DFT results

An In atom (bonded to 5 O at 2.09 to 2.23 Å) in amorphous mixed oxide of indium, gallium and zinc in the atomic proportions 3:2:1 (quenched structure 6, no defects) was studied in HSE06 on r2SCAN geometries (remark: such values missed their lab check, which had only other elements; a learned potential made the glass), where its QCC C_Q for In-115 equals -198 MHz.